DFT results

In2SrI8 (C2/m, #12) / optB86b-vdW / volume 44.7 Å³/atom
TlHg2Nb3O10 (P3m1) / DFT (r2SCAN) / density 7.83 g/cm³ / cohesive energy 5.26 eV/atom
Ga2TaSi (I4/mmm, #139) / DFT (r2SCAN) / formation energy -0.02 eV/atom
PdK2S (Cmcm, #63) / hybrid DFT (HSE06) / net magnetic moment 0.00 μB/atom